Mg2V2IBr7 (Cm) / HSE06+D3(BJ) (remark: not the ground state) / bulk modulus B0: 25 GPa
Al3LaPt (I4mm, #107) / HSE06 / bulk modulus B0: 97 GPa
Al2In2P3Sb (Pmm2, #25) / PBEsol / bulk modulus B0: 67 GPa
Nb4VCN4 (P-6m2) / PBEsol / bulk modulus B0: 325 GPa
CdHg2In3O3Sb3 (Cm, #8) / MACE-MPA-0 (machine-learned potential) / bulk modulus B0: 23 GPa
C2Hf4InLi (P-6m2, #187) / SevenNet-0 (machine-learned potential) / bulk modulus B0: 95 GPa
CdAl4As4Se (R3m) / PET-OMat-S (machine-learned potential) / bulk modulus B0: 62 GPa
NiWTe (P3m1) / rVV10 / bulk modulus B0: 86 GPa